DFT results

When trigonal Cd2Se3Sn in P-3m1, #164 is calculated with optPBE-vdW, the cell volume per atom is 25.5 A^3/atom.

When orthorhombic BiCl4Cu2S2Sb in Amm2, #38 is calculated with DFT (LDA) (remark: doubtful: it relaxed to a cell whose proportions differ from the given one's by over 8%), the cell volume per atom is 19.6 A^3/atom.

We ran HSE06@PBE on orthorhombic Al2LaO6Y in Imm2, #44 (under uniaxial strain of +1.6% in the [100] direction, other dimensions fixed) and found that its calculated minimum direct band gap is 5.998 eV.

We ran r2SCAN+SOC on tetragonal Mn8Sn in I4/mmm, #139 (-1% strain applied along the [001] axis) and found that its density of electronic states g(E) within roughly 0.2 eV on either side of the Fermi level is 0.999 states/eV per atom.

We ran SevenNet-l3i5 (machine-learned potential) on triclinic K2SSb2Se3 in P1, #1 (at p = 8 GPa) and found that its cell volume per atom is 24.0 A^3/atom.

We ran optPBE-vdW on monoclinic Cd4SSe3TeZn in C2, #5 (C2 configuration, 50% heteroatomic pairs) (remark: doubtful: it includes the strain energy of another functional's geometry) and found that its energy relative to the Imm2 ordering with 40% unlike pairs is -0.346 meV per atom.

We ran r2SCAN+rVV10 on monoclinic S6TaTi2 in C2/m, #12 and found that its formation energy is -1.50 eV atom⁻¹.

We ran DFT-r2SCAN on orthorhombic NbTe3 in Cmcm, #63 and found that its calculated band gap is 0.00 eV.

When tetragonal Au2CeSi2 in I4/mmm, #139 is calculated with DFT (LDA), the formation energy is -0.63 eV atom⁻¹.

When orthorhombic CoIr2Y2 in Immm, #71 (at p = 5 GPa) is calculated with PBEsol+DMFT, the largest long-lived d-shell local moment in the paramagnetic state is 0.942 Bohr magnetons, the maximum instantaneous local moment of a d shell is 1.645 Bohr magnetons and the quasiparticle mass enhancement 1/Z is 2.178.

We ran rev-vdW-DF2 on KFeO3 in Pm-3m and found that its density of electronic states g(E) within roughly 0.2 eV on either side of the Fermi level is 0.379 states/eV per atom, its spin polarisation of the electronic states near the Fermi level is -49.26 % and its largest atomic spin magnetic moment is 2.493 Bohr magnetons.

When RhNiCuPt2 in P3m1 (at 3 GPa) is calculated with BEEF-vdW (remark: doubtful), the cell volume per atom is 15.0 A^3/atom.

We ran DFT-PBEsol on orthorhombic LaOS in Cmce, #64 and found that its maximum first-shell O–neighbour separation r_max is 2.401 Å.

When monoclinic C10F8 in P2_1/c, #14 (at p = 1.5 GPa) is calculated with rVV10, the min. optical phonon freq. at Γ (imag. as negative) is 40.68 1/cm.

When tetragonal Co3Fe2NiPt2 in I-4m2, #119 is calculated with PET-OMat-S (machine-learned potential), the B0 is 152 GPa.

We ran PBEsol+DMFT on cubic GaLiNiRh in F-43m, #216 and found that its largest long-lived d-shell local moment in the paramagnetic state is 0.095 Bohr magnetons, its maximum instantaneous local moment of a d shell is 1.110 Bohr magnetons and its quasiparticle mass enhancement 1/Z is 1.357.